Simulation summary

| crystal | space group | functional | result |
|---|---|---|---|
| CrFeO$_2$F$_2$ | Pmm2 | r²SCAN+U+rVV10 | dE_g/dP -2.1 meV/GPa; computed band gap volume deformation potential 0.12 eV; computed a$_V$ (lowest direct gap) 0.12 eV; log-log slope of magnetic moment versus volume 0.04; inverse volume compressibility 57.7 GPa |
| Sc$_3$SiSe$_2$ | C2/c | r²SCAN | shear modulus of elasticity 57.1 GPa; tensile modulus 140 GPa; negative ratio of transverse to axial strain 0.22; volumetric mass density 4.33 g/cm³; inverse volume compressibility 83.9 GPa; universal elastic anisotropy (A$_U$) 0.41 |
| intermetallic CrNi$_6$Cu | P4/mmm | r²SCAN | volume-normalised absorption cross-section of a small spherical particle in water over 400–700 nm 11 μm²/μm³; volume-normalised absorption cross-section of a small spherical particle in water over 700–1350 nm 2.7 μm²/μm³ |
| LaPt3 | R-3m | r²SCAN | bandwidth of hyperbolic dispersion 0.00 eV; interband ε$_2$ averaged over 800–2500 nm 43 |